compound	symmetry	system	method	remark	(0/2+) CTL above the VBM [eV]	(0/2+) CTL below the CBM [eV]
Sn3TiO8	Immm	O vacancy, Wyckoff site 8m, x = 0.24, y = 0, z = 0.19	r2SCAN with HSE06 band edges	further charges may be stable	2.55	1.21